Calculations on a sheet of TaS2 (two layers, turned 180°, S over a hollow) with rSCAN yield a DOS near E_F (about ±0.2 eV) of 0.723 states/eV per atom.